Relaxed structures from a DFT study of a Si vacancy near the interface of SiO2 on 4H-SiC(1-100)

They can include metastable forms and reference structures, such as a clean host or a free molecule. Learned potentials proposed many of the starting structures, and made any amorphous part.

A periodic cell (C80H4O69Si111, charge +1, net moment 1 μB), relaxed in r2SCAN:
264
Lattice="12.3112 0 0 0 10.0772 0 -0.1149 0.7693 25.09" pbc="T T T"
Si 7.633 5.183 0.186
Si 4.541 5.297 0.168
C 7.768 7.088 0.201
C 1.502 7.202 0.235
C 4.616 7.21 0.153
H 3.055 10.049 0.167
Si 10.761 5.164 0.344
Si 1.492 5.312 0.306
C 10.751 7.056 0.367
Si -0.004 2.672 1.147
Si 6.107 2.712 1.129
Si 3.04 2.803 1.115
C 6.085 4.596 1.053
C 9.164 4.562 1.125
Si 3.068 7.783 1.123
Si 6.172 7.792 1.05
Si 9.195 2.718 1.216
C 0.001 4.558 1.169
C 3.047 4.697 1.18
Si 9.222 7.78 1.19
Si 12.292 7.782 1.173
C 3.057 9.652 1.192
C 6.178 9.675 1.156
C 9.201 9.675 1.171
C 12.245 9.66 1.184
Si 1.511 0.217 2.027
Si 4.605 0.225 2.016
C 1.54 2.109 2.022
C 4.564 2.123 2.001
Si 7.675 0.211 2.082
Si 10.732 0.208 2.081
C 7.644 2.108 2.062
C 10.753 2.103 2.062
Si 6.12 5.24 2.871
Si 9.19 5.235 2.908
Si 12.293 5.225 2.939
Si 3.057 5.274 2.94
C 6.159 7.14 2.857
C 9.216 7.131 2.945
C 12.296 7.125 2.937
C 3.066 7.161 2.916
Si 1.524 2.731 3.801
Si 4.583 2.733 3.788
Si 7.66 2.73 3.818
Si 10.75 2.728 3.819
C 1.522 4.62 3.836
C 4.596 4.624 3.806
C 7.655 4.618 3.801
C 10.737 4.615 3.81
Si 1.524 7.771 3.813
Si 4.613 7.775 3.781
Si 7.675 7.759 3.809
Si 10.756 7.756 3.825
C 7.678 9.647 3.846
C 10.743 9.645 3.842
C 1.512 9.659 3.81
C 4.606 9.663 3.806
Si -0.022 0.209 4.695
Si 3.056 0.209 4.688
Si 6.135 0.21 4.706
Si 9.214 0.207 4.724
C -0.021 2.106 4.694
C 3.056 2.105 4.688
C 6.123 2.104 4.689
C 9.207 2.105 4.708
Si 1.515 5.252 5.604
Si 4.598 5.253 5.58
Si 7.667 5.252 5.582
Si 10.744 5.251 5.585
C 1.52 7.145 5.602
C 4.605 7.149 5.58
C 7.68 7.144 5.597
C 10.754 7.14 5.604
Si -0.028 2.737 6.457
Si 3.055 2.732 6.452
Si 6.132 2.727 6.452
Si 9.211 2.736 6.474
C 3.059 4.625 6.495
C 6.129 4.615 6.467
C 9.213 4.627 6.485
C 12.275 4.623 6.489
Si -0.023 7.765 6.486
Si 3.06 7.766 6.48
Si 6.143 7.769 6.475
Si 9.224 7.769 6.491
C -0.025 9.653 6.469
C 3.049 9.652 6.479
C 6.141 9.656 6.491
C 9.227 9.656 6.506
C 1.507 2.104 7.321
C 4.594 2.098 7.321
Si 1.496 10.295 7.34
Si 10.775 0.226 7.365
C 7.674 2.102 7.353
C 10.752 2.117 7.364
Si 4.589 10.28 7.35
Si 7.688 10.286 7.371
Si 6.129 5.246 8.232
Si 3.046 5.245 8.281
Si 12.268 5.241 8.27
Si 9.228 5.257 8.265
C -0.031 7.133 8.281
C 6.154 7.142 8.255
C 3.039 7.16 8.289
C 9.251 7.169 8.292
Si 1.492 2.684 9.085
Si 4.597 2.718 9.068
Si 7.669 2.726 9.116
Si 10.759 2.708 9.147
C 1.48 4.583 9.148
C 7.668 4.617 9.1
Si 4.619 7.747 9.145
C 4.567 9.632 9.128
C 4.608 4.609 9.164
C 10.746 4.612 9.217
Si 1.47 7.801 9.164
Si 7.698 7.768 9.157
Si 10.793 7.817 9.198
C 1.334 9.73 9.174
C 7.728 9.655 9.159
C 10.938 9.747 9.199
C -0.016 0.341 9.643
C 3.051 2.055 9.897
C -0.011 1.898 9.982
C 6.113 2.083 9.957
C 9.211 2.104 10.023
Si 2.992 10.248 9.996
Si 6.133 10.277 9.988
Si 9.301 10.311 10.043
Si 7.654 5.236 10.848
Si 1.475 5.217 10.911
C 1.513 7.138 10.945
C 4.674 7.103 10.933
C 7.699 7.136 10.946
Si 4.648 5.208 10.977
Si 10.743 5.264 11.02
C 10.76 7.208 11.027
Si 3.026 2.668 11.596
Si 6.06 2.675 11.712
C 3.023 4.564 11.742
Si -0.01 2.641 11.833
Si 9.206 2.696 11.786
C 9.137 4.575 11.792
Si 3.123 7.662 11.773
Si 6.182 7.791 11.833
C 3.043 9.531 11.774
C 6.135 9.668 11.756
C 9.249 9.686 11.843
C 6.209 4.545 11.86
C -0.042 4.572 11.897
Si 0.02 7.782 11.908
Si 9.187 7.803 11.891
C 1.581 1.955 12.607
C 4.5 2.066 12.585
C 7.605 2.116 12.63
Si 4.57 10.26 12.643
C 10.75 2.05 12.713
Si 1.535 10.087 12.707
Si 7.627 10.331 12.681
Si 10.615 10.309 12.93
O 8.695 4.956 13.155
O 3.266 6.892 13.233
O 12.232 7.019 13.351
Si 7.15 4.449 13.526
Si 2.98 5.298 13.453
O 6.386 7.493 13.463
O 8.983 7.571 13.524
Si 0.072 5.406 13.617
H 10.795 2.491 13.721
O 2.065 2.426 13.907
O 7.319 2.833 13.883
H 4.594 9.784 14.042
Si 3.717 2.716 14.121
O 1.555 5.176 14.195
O 1.708 9.641 14.244
O 7.62 9.715 14.19
O 3.971 4.339 14.322
Si 7.651 8.079 14.352
O 10.827 9.801 14.435
O 11.362 4.972 14.783
O 6.633 5.12 14.862
O 4.119 2.014 15.488
Si 1.756 8.926 15.703
O 2.785 7.671 15.76
O 7.633 7.796 15.939
O 0.226 8.451 15.987
Si 11.191 9.35 15.986
Si 11.312 4.61 16.367
Si 6.099 5.113 16.388
O 11.011 3.019 16.463
O 5.065 6.358 16.476
O 9.937 8.616 16.628
O 2.267 10.042 16.765
O 11.526 0.551 16.88
Si 4.172 2.792 16.915
O 5.48 3.713 16.905
Si 3.982 7.475 16.859
O 2.951 3.836 17.105
O 0.43 4.88 17.118
O 10.098 5.396 17.065
O 4.613 8.981 17.098
O 7.407 5.208 17.28
Si 8.479 8.31 17.269
Si 11.703 1.995 17.512
O 0.946 2.386 17.719
Si 3.581 10.104 17.737
Si 1.523 3.9 17.844
O 4.162 1.53 17.933
Si 8.789 5.481 18.022
O 7.763 9.606 17.974
O 3.244 7.063 18.243
O 8.656 7.09 18.352
O 11.042 2.15 18.964
O 8.903 4.326 19.166
O 3.177 9.557 19.205
O 1.778 4.325 19.375
Si 8.023 10.184 19.511
Si 3.334 7.979 19.584
O 9.602 9.775 19.602
O 7.896 1.764 19.795
O 4.825 7.752 20.148
Si 8.564 3.223 20.343
O 11.697 8.142 20.343
O 2.089 7.571 20.498
O 7.021 9.296 20.48
Si 11.288 2.149 20.57
Si 10.678 9.361 20.738
Si 1.2 4.334 20.887
O 9.905 2.764 21.134
O 0.207 3.068 21.052
O 0.373 5.724 21.08
Si 0.605 7.33 21.086
Si 6.115 8.05 21.074
O 11.548 10.699 21.05
O 6.938 6.659 21.24
O 7.789 4.167 21.449
O 2.45 4.156 21.937
O 9.668 8.977 21.931
Si 7.807 5.638 22.167
O 9.244 6.426 22.354
O 5.493 8.335 22.532
O 0.61 7.91 22.581
Si 9.372 7.898 23.064
O 2.941 8.972 23.106
Si 2.757 4.523 23.483
Si 1.411 8.808 23.639
Si 4.479 8.939 23.609
O 4.107 5.436 23.749
O 7.315 5.472 23.717
O 0.779 10.323 23.678
O 4.973 10.504 23.73
O 7.652 0.916 23.85
O 10.502 0.89 23.88
O 1.471 5.438 23.898
O 7.996 8.255 23.897
H 10.705 5.511 24.026
O 10.649 8.147 24.04
Si 6.177 1.134 24.546
Si 11.992 1.058 24.553
Si 9.076 1.226 24.588
O 2.871 3.278 24.561
O 5.965 2.744 24.741
O -0.084 2.678 24.757
O 9.085 2.848 24.805

A periodic cell (C80H4O69Si111, charge +2), relaxed in r2SCAN:
264
Lattice="12.3112 0 0 0 10.0772 0 -0.1149 0.7693 25.09" pbc="T T T"
Si 7.633 5.185 0.181
Si 4.542 5.298 0.164
C 7.768 7.089 0.201
C 1.504 7.203 0.234
C 4.617 7.211 0.153
H 3.058 10.05 0.169
Si 10.762 5.165 0.338
Si 1.495 5.314 0.302
C 10.752 7.057 0.365
Si 6.173 7.794 1.047
Si -0.003 2.675 1.143
Si 6.108 2.714 1.127
Si 3.042 2.806 1.112
C 6.086 4.598 1.055
C 9.165 4.563 1.124
Si 3.07 7.784 1.118
Si 9.195 2.72 1.213
C 0.003 4.559 1.168
C 3.049 4.698 1.181
Si 9.223 7.781 1.187
Si 12.293 7.782 1.167
C 3.059 9.652 1.194
C 6.179 9.677 1.161
C 9.202 9.676 1.172
C 12.247 9.661 1.184
Si 1.512 0.219 2.02
Si 4.606 0.228 2.015
C 1.541 2.11 2.022
C 4.565 2.124 2.002
Si 7.678 0.214 2.081
Si 10.733 0.21 2.075
C 7.645 2.109 2.063
C 10.755 2.104 2.062
Si 6.121 5.242 2.867
Si 9.19 5.236 2.902
Si 12.295 5.225 2.933
Si 3.06 5.275 2.936
C -0.015 7.126 2.937
C 6.159 7.142 2.859
C 9.216 7.132 2.946
C 3.067 7.163 2.917
Si 1.527 2.733 3.795
Si 4.586 2.736 3.784
Si 7.66 2.733 3.814
Si 10.75 2.73 3.814
C 1.523 4.621 3.835
C 4.597 4.626 3.807
C 7.656 4.62 3.802
C 10.738 4.616 3.81
Si 1.526 7.77 3.805
Si 4.614 7.776 3.779
Si 7.676 7.76 3.807
Si 10.757 7.755 3.818
C 10.744 9.645 3.844
C 1.514 9.659 3.812
C 4.607 9.665 3.813
C 7.681 9.648 3.854
Si -0.021 0.21 4.681
Si 3.056 0.213 4.683
Si 6.137 0.214 4.707
Si 9.218 0.211 4.72
C -0.02 2.105 4.696
C 3.057 2.107 4.689
C 6.124 2.106 4.69
C 9.209 2.107 4.71
Si 1.517 5.251 5.598
Si 4.6 5.255 5.576
Si 7.667 5.255 5.577
Si 10.743 5.25 5.578
C 1.521 7.145 5.601
C 7.681 7.147 5.601
C 10.755 7.14 5.603
C 4.606 7.152 5.584
Si -0.026 2.744 6.449
Si 3.064 2.738 6.445
Si 6.133 2.731 6.448
Si 9.205 2.741 6.468
C 3.06 4.628 6.496
C 6.13 4.619 6.468
C 9.214 4.629 6.486
C 12.276 4.623 6.487
Si -0.022 7.754 6.476
Si 3.06 7.761 6.48
Si 6.144 7.771 6.475
Si 9.226 7.764 6.49
C -0.023 9.649 6.473
C 3.048 9.651 6.494
C 6.143 9.659 6.496
C 9.232 9.654 6.522
Si 1.495 0.234 7.307
Si 10.781 0.242 7.332
C 1.51 2.105 7.32
C 4.596 2.101 7.323
C 7.674 2.106 7.356
C 10.752 2.118 7.364
Si 4.595 10.285 7.354
Si 7.686 10.291 7.376
Si 6.131 5.251 8.23
Si 3.05 5.243 8.28
Si 12.268 5.23 8.264
Si 9.226 5.254 8.264
C -0.03 7.122 8.274
C 6.156 7.147 8.257
C 3.036 7.163 8.294
C 9.256 7.171 8.295
Si 1.515 2.683 9.083
Si 4.606 2.725 9.066
Si 7.663 2.734 9.114
Si 10.739 2.707 9.147
C 1.478 4.574 9.149
C 7.668 4.621 9.102
Si 4.62 7.748 9.148
C 4.564 9.635 9.13
C 4.61 4.614 9.165
C 10.749 4.604 9.218
Si 1.462 7.778 9.161
Si 7.699 7.769 9.161
Si 10.803 7.792 9.194
C 1.292 9.738 9.214
C 7.735 9.658 9.163
C 10.983 9.752 9.244
C -0.014 0.343 9.596
C 3.061 2.062 9.899
C -0.009 1.855 9.96
C 6.114 2.086 9.961
C 9.204 2.111 10.027
Si 3.005 10.266 10.005
Si 6.134 10.281 9.995
Si 9.291 10.328 10.057
Si 1.479 5.212 10.912
Si 7.652 5.239 10.851
C 1.513 7.135 10.941
C 4.675 7.106 10.934
C 7.698 7.138 10.947
Si 4.651 5.211 10.98
Si 10.739 5.26 11.02
C 10.757 7.205 11.02
Si 3.035 2.677 11.601
Si 6.06 2.68 11.717
C 3.024 4.569 11.743
Si -0.011 2.643 11.849
Si 9.201 2.703 11.793
C 9.134 4.579 11.796
Si 3.125 7.662 11.772
Si 6.183 7.792 11.839
C 3.042 9.533 11.766
C 6.133 9.67 11.759
C 9.249 9.687 11.842
C 6.209 4.548 11.863
C -0.042 4.566 11.89
Si 0.017 7.768 11.902
Si 9.183 7.802 11.894
C 1.587 1.956 12.6
C 4.5 2.068 12.588
C 7.605 2.118 12.635
Si 4.571 10.263 12.646
C 10.748 2.052 12.711
Si 1.548 10.092 12.713
Si 7.621 10.333 12.687
Si 10.601 10.313 12.945
O 8.694 4.959 13.156
O 3.26 6.898 13.231
O 12.225 7.011 13.343
Si 7.149 4.454 13.536
Si 2.98 5.303 13.458
O 6.389 7.495 13.464
O 8.986 7.574 13.523
Si 0.067 5.4 13.626
H 10.797 2.501 13.717
O 2.061 2.433 13.897
O 7.318 2.836 13.884
H 4.58 9.777 14.041
Si 3.717 2.721 14.129
O 1.553 5.175 14.191
O 1.703 9.628 14.239
O 7.625 9.714 14.19
O 3.972 4.343 14.319
Si 7.653 8.076 14.361
O 10.827 9.801 14.438
O 11.354 4.96 14.779
O 6.631 5.124 14.866
O 4.112 2.013 15.49
Si 1.754 8.918 15.709
O 2.783 7.665 15.758
O 7.631 7.793 15.943
O 0.222 8.443 15.979
Si 11.189 9.344 15.998
Si 11.306 4.6 16.371
Si 6.096 5.113 16.398
O 11.009 3.008 16.458
O 5.061 6.356 16.474
O 9.932 8.608 16.623
O 2.264 10.04 16.759
O 11.527 0.544 16.886
Si 4.168 2.791 16.922
O 5.478 3.708 16.9
Si 3.979 7.472 16.865
O 2.949 3.838 17.1
O 0.428 4.875 17.109
O 10.092 5.389 17.061
O 4.607 8.98 17.095
O 7.405 5.207 17.285
Si 8.476 8.307 17.279
Si 11.704 1.992 17.516
O 0.947 2.382 17.709
Si 3.576 10.101 17.74
Si 1.52 3.897 17.843
O 4.157 1.527 17.934
Si 8.788 5.476 18.028
O 7.761 9.604 17.974
O 3.24 7.06 18.245
O 8.658 7.086 18.355
O 11.046 2.153 18.966
O 8.904 4.322 19.169
O 3.169 9.553 19.204
O 1.771 4.322 19.373
Si 8.023 10.184 19.513
Si 3.33 7.976 19.588
O 9.602 9.773 19.599
O 7.895 1.762 19.796
O 4.822 7.753 20.15
Si 8.563 3.218 20.347
O 11.694 8.138 20.342
O 2.087 7.567 20.503
O 7.021 9.295 20.479
Si 11.288 2.146 20.574
Si 10.677 9.359 20.736
Si 1.197 4.331 20.887
O 11.548 10.696 21.05
O 9.904 2.759 21.138
O 0.206 3.064 21.059
O 0.37 5.721 21.083
Si 0.601 7.326 21.086
Si 6.115 8.049 21.072
O 6.938 6.658 21.239
O 7.789 4.164 21.452
O 2.451 4.155 21.934
O 9.666 8.979 21.931
Si 7.806 5.637 22.166
O 9.242 6.425 22.361
O 5.497 8.335 22.533
O 0.606 7.907 22.583
Si 9.371 7.9 23.062
O 2.942 8.97 23.105
Si 2.759 4.522 23.478
Si 1.411 8.807 23.633
Si 4.48 8.939 23.604
O 4.108 5.434 23.75
O 7.311 5.472 23.718
O 0.782 10.323 23.68
O 4.971 10.504 23.737
O 7.651 0.916 23.852
O 10.503 0.89 23.881
O 1.473 5.436 23.899
O 7.996 8.26 23.901
H 10.707 5.507 24.022
O 10.647 8.149 24.041
Si 6.176 1.135 24.544
Si 11.993 1.059 24.548
Si 9.077 1.227 24.585
O 2.873 3.278 24.562
O 5.965 2.745 24.743
O -0.082 2.678 24.758
O 9.086 2.849 24.805

A periodic cell (C80H4O69Si111, charge +2), relaxed in r2SCAN:
264
Lattice="12.3112 0 0 0 10.0772 0 -0.1149 0.7693 25.09" pbc="T T T"
Si 7.626 5.169 0.18
Si 4.535 5.277 0.17
C 7.765 7.074 0.212
C 1.498 7.181 0.24
C 4.615 7.191 0.157
H 3.054 10.032 0.186
Si 10.755 5.145 0.345
Si 1.488 5.292 0.31
C 10.747 7.037 0.373
Si 3.036 2.785 1.123
C 9.158 4.544 1.133
C 6.082 4.578 1.063
Si 3.066 7.762 1.124
Si 6.168 7.774 1.058
Si 6.103 2.695 1.151
Si 9.19 2.701 1.231
Si 12.303 2.652 1.159
C -0.004 4.537 1.179
C 3.043 4.677 1.191
Si 9.219 7.76 1.199
Si 12.29 7.761 1.177
C 3.054 9.631 1.21
C 12.243 9.64 1.2
C 6.174 9.657 1.183
C 9.198 9.655 1.192
Si 1.508 0.196 2.039
Si 4.599 0.206 2.037
C 1.536 2.088 2.039
C 4.556 2.104 2.024
Si 7.675 0.192 2.103
Si 10.73 0.187 2.094
C 7.643 2.088 2.087
C 10.75 2.082 2.081
Si 6.118 5.22 2.878
Si 9.186 5.214 2.913
Si 12.29 5.202 2.943
Si 3.055 5.253 2.946
C 3.064 7.14 2.926
C 6.155 7.12 2.871
C 12.294 7.103 2.948
C 9.214 7.11 2.958
Si 1.521 2.709 3.813
Si 4.577 2.713 3.808
Si 7.658 2.709 3.839
Si 10.749 2.706 3.832
C 1.519 4.597 3.848
C 4.592 4.603 3.821
C 7.653 4.597 3.816
C 10.735 4.592 3.823
Si 1.522 7.747 3.816
Si 7.673 7.738 3.818
Si 10.755 7.732 3.83
Si 4.609 7.755 3.789
C 1.509 9.635 3.831
C 4.597 9.643 3.836
C 7.682 9.627 3.877
C 10.744 9.621 3.863
Si 3.043 0.187 4.718
Si 6.132 0.189 4.724
Si 12.288 0.184 4.709
C -0.022 2.081 4.716
C 3.043 2.082 4.724
C 6.119 2.083 4.712
C 9.215 2.081 4.739
Si 9.224 0.183 4.753
Si 1.515 5.227 5.61
Si 4.596 5.231 5.588
Si 7.665 5.23 5.59
Si 10.741 5.226 5.59
C 1.52 7.119 5.615
C 4.602 7.128 5.593
C 7.679 7.123 5.61
C 10.753 7.114 5.617
Si -0.029 2.711 6.468
Si 3.051 2.708 6.483
Si 6.129 2.707 6.468
Si 9.209 2.709 6.498
C 3.054 4.598 6.514
C 6.127 4.595 6.484
C 9.216 4.598 6.501
C 12.274 4.594 6.504
Si -0.023 7.734 6.486
Si 3.06 7.746 6.486
Si 6.141 7.748 6.485
Si 9.221 7.747 6.495
C -0.023 9.621 6.491
C 3.026 9.634 6.533
C 6.138 9.636 6.51
C 9.249 9.635 6.557
C 4.588 2.077 7.348
C 1.475 2.072 7.388
C 7.674 2.079 7.371
C 10.779 2.08 7.419
Si 1.459 10.254 7.405
Si 4.587 10.26 7.373
Si 7.687 10.263 7.388
Si 10.814 10.256 7.424
Si 6.129 5.224 8.245
Si 3.066 5.225 8.288
Si 9.209 5.233 8.268
Si 12.269 5.227 8.269
C -0.03 7.11 8.289
C 3.062 7.134 8.289
C 6.152 7.121 8.265
C 9.228 7.138 8.289
Si 1.482 2.742 9.117
Si 4.59 2.703 9.088
Si 7.675 2.706 9.123
C 7.669 4.593 9.118
C 4.569 9.62 9.145
Si 10.749 2.766 9.154
C 1.483 4.602 9.169
C 4.609 4.591 9.188
C 10.745 4.623 9.23
Si 1.506 7.694 9.167
Si 4.63 7.734 9.162
Si 7.684 7.75 9.173
Si 10.758 7.698 9.202
C 7.725 9.636 9.167
C 1.301 9.653 9.276
C 10.982 9.66 9.293
C 3.005 2.036 9.934
C 6.117 2.068 9.975
C 9.257 2.069 10.033
C -0.01 9.784 10.047
Si 3.014 10.215 10.047
Si 6.138 10.262 10.018
Si 9.284 10.259 10.079
Si 1.508 5.231 10.938
Si 7.651 5.23 10.866
C 1.539 7.112 10.939
C 4.677 7.107 10.944
Si 4.663 5.215 11.001
Si 10.715 5.253 11.041
C 7.69 7.126 10.953
C 10.718 7.136 11.007
Si 3.053 2.7 11.628
C -0.001 9.652 11.584
Si 6.081 2.674 11.731
Si 9.216 2.685 11.801
C 3.041 4.581 11.762
C 9.131 4.556 11.795
Si -0.011 7.728 11.774
Si 3.135 7.688 11.792
C 3.095 9.557 11.801
C 6.149 9.668 11.78
C 9.223 9.677 11.839
C 6.218 4.544 11.88
Si 6.184 7.794 11.855
Si 9.171 7.8 11.901
C -0.034 4.684 11.96
Si 0.011 2.846 12.084
C 4.523 2.081 12.595
C 7.622 2.107 12.641
Si 1.57 10.199 12.612
C 1.624 2.029 12.652
C 10.763 2.06 12.67
Si 4.606 10.27 12.674
Si 7.657 10.32 12.693
Si 10.783 10.259 12.684
O 8.715 4.93 13.163
O 3.295 6.921 13.24
O -0.035 7.164 13.306
Si 3.006 5.334 13.476
O 6.387 7.487 13.476
O 8.976 7.551 13.524
Si 7.168 4.442 13.558
H 10.71 2.394 13.725
Si 0.094 5.571 13.667
O 7.327 2.822 13.891
O 2.131 2.479 13.955
Si 3.786 2.762 14.143
O 1.599 9.632 14.119
H 4.615 9.814 14.078
O 1.572 5.254 14.208
O 7.63 9.711 14.2
O 10.942 9.759 14.224
O 4.016 4.389 14.325
Si 7.656 8.08 14.367
O 11.373 5.152 14.811
O 6.673 5.11 14.897
O 4.231 2.073 15.495
Si 1.732 8.985 15.618
O 2.769 7.736 15.706
Si 11.193 9.418 15.821
O 7.632 7.808 15.949
O 0.216 8.499 15.952
O 11.004 3.137 16.434
Si 11.319 4.722 16.388
Si 6.099 5.179 16.415
O 5.046 6.412 16.406
O 9.916 8.741 16.503
O 11.527 0.674 16.639
O 2.277 10.131 16.634
Si 3.965 7.527 16.81
Si 4.193 2.847 16.932
O 5.484 3.791 16.973
O 2.945 3.87 17.046
O 0.444 4.961 17.129
O 10.096 5.492 17.073
O 4.592 9.033 17.053
Si 8.507 8.39 17.238
O 7.385 5.336 17.326
Si 11.692 2.046 17.421
O 0.928 2.446 17.668
Si 3.547 10.154 17.674
Si 1.532 3.946 17.819
O 4.132 1.572 17.928
O 7.773 9.675 17.942
Si 8.792 5.576 18.036
O 3.244 7.091 18.195
O 8.714 7.194 18.343
O 11.032 2.084 18.884
O 3.1 9.581 19.12
O 8.904 4.393 19.153
O 1.83 4.345 19.351
Si 3.305 8.017 19.534
Si 8.014 10.224 19.492
O 9.583 9.786 19.608
O 7.893 1.806 19.772
O 4.793 7.823 20.126
Si 8.567 3.264 20.311
O 11.673 8.143 20.353
Si 11.289 2.145 20.492
O 2.069 7.599 20.457
O 7.005 9.329 20.452
Si 10.662 9.371 20.739
Si 1.214 4.332 20.85
O 0.219 3.063 20.951
Si 6.097 8.083 21.047
O 11.536 10.711 21.031
O 9.926 2.799 21.063
O 0.387 5.721 21.052
Si 0.598 7.331 21.066
O 6.918 6.684 21.22
O 7.792 4.19 21.435
O 2.434 4.135 21.937
O 9.663 9 21.949
Si 7.788 5.662 22.15
O 9.226 6.444 22.351
O 5.492 8.351 22.519
O 0.617 7.884 22.576
Si 9.366 7.908 23.067
O 2.938 8.96 23.117
Si 2.745 4.499 23.481
Si 1.406 8.786 23.636
Si 4.477 8.928 23.608
O 7.299 5.482 23.708
O 0.77 10.3 23.689
O 4.095 5.412 23.757
O 4.961 10.494 23.761
O 7.643 0.9 23.874
O 10.494 0.871 23.9
O 1.461 5.412 23.909
O 7.995 8.259 23.917
H 10.695 5.49 24.028
O 10.648 8.132 24.048
Si 11.987 1.037 24.562
Si 6.17 1.118 24.567
Si 9.07 1.207 24.604
O 2.864 3.258 24.572
O -0.087 2.656 24.775
O 5.96 2.728 24.768
O 9.079 2.829 24.825
